r²SCAN run on a-In-Zn-O (cation ratio In:Zn = 5:1), O atom (bonded to 4 In; 2.79 Å from the defect) at an O vacancy holding one H (charge +1; as H on metal; the missing O was bonded to 3 In and 1 Zn; nearest metals In at 2.0 Å, Zn at 2.5 Å, In at 2.6 Å, In at 2.8 Å and In at 3.0 Å) (remark: such values missed their lab check; a learned potential made the glass) finished: quadrupole coupling C_Q of ¹⁷O = -0.87 MHz, field-gradient asymmetry η = 0.59
ωB97M-V//r2SCAN+rVV10 with a CCSD(T) cluster correction run on amorphous SiO₂ surface with an OH density of 4.1 nm⁻², etch step (*O)SiF3 + HF(g) + HF(g) → *OH + HF(g) + SiF4(g) (HF breaking the last Si-O back bond, with a second HF as the proton's relay; once the site has reacted with 2 HF), four-coordinate silicon site, initial bond distances 1.56, 1.57 and 1.57 Å to fluorine and 1.60 Å to oxygen, 1.45 nm² cell (remark: r2SCAN+rVV10 missed its lab check on barriers; a better way to the gas may need less; a higher saddle may lie on the way; one patch of a glass that a learned potential made; one site of one small amorphous model; the surface is metastable, as it has a lower form) finished: overall barrier (largest rise from any state to a later one, desorption included) = 1.12 eV
HSE run on N vacancy near the Si₃N₄/GaN interface, polar faces of GaN, depth 3.4 Å in a-Si₃N₄ from interface 1 with the Ga face (0001) of GaN, site with 3 Si neighbours (remark: one site in one model; this method missed its lab check) finished: transition level above valence band of amorphous Si3N4 (0/-1) = 2.70 eV, transition level below conduction band of amorphous Si3N4 (0/-1) = 1.75 eV
r²SCAN run on Si in Fd-3m, #227, In substituting for Si at an undissociated 60° dislocation, Burgers vector 1/2⟨110⟩, line along ⟨110⟩, glide plane (111), core structure: glide set, with a 5/7 ring and its core atoms paired along the line, one defect per 15.4 Å of line finished: distance from In to its nearest atom (in the bulk, charge -1) = 2.51 Å, Löwdin charge of In (in the bulk, charge -1) = -0.07 e
r2SCAN-D4//PBE0-D3(BJ) run on the gas-phase reaction Sc(OtBu)3 + H2O → Sc(OH)(OtBu)2 + tBuOH (remark: not checked against measurements; the saddle lies below the separated products; the reactants first form a complex; the barrier from the reactants' complex may be much higher) finished: activation enthalpy at 298 K (one step, from separated reactants) = -82.0 kJ/mol
RPBE//rev-vdW-DF2 run on dissociation of adsorbed SiClI₂ into SiClI* and I* on Si-terminated t-MoSi₂(112) (tetragonal) finished: activation barrier from the adsorbed reactant = 0.04 eV
ωB97M-V/C-PCM//B3LYP-D4 run on the aqueous cleavage of the Si-N bond of Si(NH2)3-NHSiH3 (a cluster model of silicon nitride) by acid hydrolysis with H3O⁺, 3 further explicit waters, etchant at 1 mol/L, associative path (remark: this method missed its lab check) finished: Gibbs energy of the seventh transition state relative to the separated reactants (Si-N breaks, 25 °C) = -51.9 kJ/mol, Gibbs energy of the product complex relative to the separated reactants (25 °C) = -115.4 kJ/mol
RPBE run on B2 AlNi in Pm-3m, #221, substitutional Au on the Ni site (Au_Ni) (remark: not checked against measurements) finished: relaxation volume = 9.0 Å³, slope of the formation energy with tensile biaxial strain in the (001) plane = -58 meV/%, slope of the formation energy with tensile strain under uniaxial stress along [100] = -18 meV/%
rev-vdW-DF2 run on single Si-for-Al substitution in the surface plane of CoAl(110) with mixed Al/Co termination finished: height of Si above the clean surface's top atoms = -0.14 Å, displacement of Si from the lattice site = 0.14 Å, distance from Si to the nearest Co = 2.37 Å, distance from Si to the nearest Al = 2.84 Å, Bader charge of Si = 0.07 e, largest displacement of a host atom = 0.09 Å
PBEsol + non-self-consistent spin-orbit coupling on rescaled r2SCAN geometries run on Mo in Im-3m, #229, freestanding (100) thin film (t = 1.73 nm), thickness of 11 atomic planes finished: density of states at the Fermi level = 0.769 states/(eV atom)
LDA run on wurtzite-structure Al₀.₇₅Sc₀.₂₅N containing 8.33 at.% magnesium and 8.33 at.% hafnium relative to total cations, zero stress, one Al₂₈Sc₁₂Hf₄Mg₄N₄₈ special quasirandom structure (SQS), single-domain (remark: not checked against measurements) finished: piezoelectric constant e33 = 3.16 C/m², piezoelectric constant e31 = -0.84 C/m², piezoelectric constant e15 = -0.25 C/m², piezoelectric constant e31,f of a clamped film = -3.58 C/m²
r2SCAN-D4//ωB97X-D3(BJ) run on the gas-phase dissociative electron attachment e⁻ + GaMe2(PH3) → GaMe2⁻ + PH3 (remark: not checked against measurements) finished: thermochemical threshold energy at 0 K = -0.49 eV
PBE0-D3(BJ)/SMD//B3LYP-D4 run on HF-mediated Ge–O bond scission in the GeO₂ model cluster Ge(OGeH₃)(OH)₂-OGeH₃ in water, microsolvated by 3 extra waters, 1 mol/L etchant, associative route (remark: this method missed its lab check) finished: Gibbs energy barrier at 25 °C (largest rise from the reactants or any minimum reached first) = 43.1 kJ/mol, log10 of the Eyring rate per bond in s⁻¹ (25 °C, 1 mol/L of etchant) = 5.2
B3LYP-D4/C-PCM run on second saddle point on the path by which F⁻ cleaves the Ge–O bond of the GeO₂ model compound GeCl₃-OGeH₃ in water, 3 further explicit waters, etchant at 1 mol/L, associative path; at this point: Ge-O forms finished: Ge-O distance (bond to the leaving group) = 1.801 Å, magnitude of the imaginary frequency = 74 cm-1, Ge-O distance (forming bond) = 3.045 Å, angle between the forming bond and the bond to the leaving group = 74 degrees
r²SCAN run on amorphous multicomponent oxide with In, Ga and Zn cations in a mole ratio of 1:1:2, Zn atom (bonded to 3 O; to 4 O without the defect; 1.74 Å from the defect) at an O vacancy (charge 0; the missing O was bonded to 1 In, 1 Ga and 2 Zn; nearest metals Ga at 1.7 Å, Zn at 1.7 Å, In at 1.8 Å, Zn at 2.3 Å and In at 3.4 Å) (remark: such values missed their lab check; a learned potential made the glass) finished: quadrupole coupling C_Q of ⁶⁷Zn = -19.2 MHz, field-gradient asymmetry η = 0.37
harmonic transition-state theory on rev-vdW-DF2 run on reaction Ni(CO)4* → Ni(CO)3* + CO* on Ni/Si-terminated NiSi(111) precovered with 2.6 H per nm², cell cross-section 1.16 nm^2 (remark: this method missed its lab check on clean surfaces' barriers; only an estimate, as no saddle converged; may be too fast, as any rise to the separated fragments isn't counted) finished: log10 of the reaction probability per collision from the gas (300 °C, if the layer doesn't block it) = 0.0
HSE run on O interstitial in amorphous Ga-Zn-O (Ga:Zn = 5:1), site geometry at q = 0: peroxide, O(1)–Ga 1.94, 2.03 Å, O(2)–Ga 1.91, 2.08 Å, E_F = E_C, ½O₂ reference (remark: a learned potential made the glass; not checked against measurements, and a related check on crystals missed; a single hole may be bound too weakly; one site in one model; a lower form of another sort isn't counted) finished: formation energy (charge -1) = -0.11 eV
HISS run on F on O's site in amorphous In-Ga-Zn oxide (In:Ga:Zn = 4:2:3) (remark: a learned potential made the glass; not checked against measurements; the sites that gave a value needn't be typical) finished: standard deviation over sites of the reaction energy of filling the O vacancy (from ½F2, charge +2 when empty and +1 when filled, Fermi level at the conduction band minimum) = 0.41 eV
HSE run on ZnGaInO₄ in P2/m, #10, complex formed by a missing Zn atom and a missing Zn atom (v_Zn–v_Zn), Ga and Zn ordered in rows, charge -1, spin 1/2, about C1 symmetry, nucleus: In with 6 O at 2.08 to 2.27 Å, 2.27 Å from the atom with the most spin finished: quadrupole coupling eQVzz/h of ¹¹⁵In = -209 MHz, field-gradient asymmetry η = 0.62, net spin on the atom (in its Voronoi cell) = 0.001 electrons, net s spin on the atom (in its PAW sphere) = -0.002 electrons, net d spin on the atom (in its PAW sphere) = 0.002 electrons
HSE run on 4H-SiC, substitutional Zn on the Si site (Zn_Si), 4H polytype, charge 0, spin 1, on the hexagonal site of Si, about Cs symmetry, nucleus: Si with 4 C at 1.87 to 1.90 Å, 1.87 Å from the atom with the most spin (remark: the isotropic part lacks core polarization) finished: principal ²⁹Si hyperfine value (smallest in size) = 9.46 MHz, principal ²⁹Si hyperfine value (middle in size) = 11.5 MHz, principal ²⁹Si hyperfine value (largest in size) = 12.2 MHz
LDA on r2SCAN+rVV10 geometries run on P4mm KNbO₃(001) slab between two LaO-terminated LaNiO₃(001) electrodes held at the same potential, 17 cation layers, NbO₂-terminated, cubic perovskite LaNiO₃ strained to match the film, abrupt interfaces, single domain (remark: the same calculation in HSE06 missed its lab check; sensitive to the k-mesh; carriers spilled into the film in r2SCAN+rVV10, so barriers and fields reflect a pinned band edge, not the interface; rough, as the potential in the film isn't linear) finished: electron barrier (interface that the polarization points away from) = -0.36 eV, electron barrier (interface that the polarization points toward) = -0.41 eV, hole barrier (interface that the polarization points away from) = 1.87 eV, hole barrier (interface that the polarization points toward) = 1.92 eV
scalar-relativistic ωB97M-V run on isolated P⁰–As⁰ atom pair, lowest-energy electronic solution found, classical scattering integral over the repulsive part of the pair potential, energy as E_CM (remark: not checked against measurements) finished: momentum-transfer cross section (at 100 eV) = 3.41 Å², momentum-transfer cross section (at 300 eV) = 1.97 Å², momentum-transfer cross section (at 1000 eV) = 1.00 Å², momentum-transfer cross section (at 3000 eV) = 0.468 Å²
r²SCAN run on a-In-Zn-O (cation ratio In:Zn = 1:3), In atom (bonded to 5 O; 3.84 Å from the defect) at an O vacancy (charge 0; the missing O was bonded to 2 In and 2 Zn; nearest metals In at 1.7 Å, Zn at 2.3 Å, In at 2.5 Å, Zn at 2.6 Å and Zn at 3.1 Å) (remark: not checked against measurements; a learned potential made the glass; it may ionize in a larger cell; includes a lasting rearrangement of the glass; with the core hole its sign may differ) finished: initial-state In 1s binding-energy shift (relative to its element's mean in the defect-free film) = -0.10 eV, initial-state In 1s binding-energy shift (relative to the same atom without the defect) = -0.20 eV
rev-vdW-DF2//r2SCAN+rVV10 run on amorphous Ta₂O₅ surface with an OH density of 4.7 nm⁻², reaction O-H* + Hf(NMe2)4 → O-Hf(NMe2)3* + HNMe2 (Hf(NMe2)4 = tetrakis(dimethylamido)hafnium) at a full inhibitor layer of trimethoxy(propyl)silane (bound by Si(nPr)(OMe)3 + H* → SiC5H13O2* + CH4O; 1.6 per nm²), simulation cell cross-section 1.27 nm² (remark: not checked against measurements; one patch of a glass that a learned potential made; other bonds change too; the slab has a lower form) finished: transition-state energy (relative to the separated reactants) = -1.14 eV, reaction energy (from the separated reactants to the adsorbed products) = -1.71 eV, reaction energy (from the separated reactants to the separated products) = -1.56 eV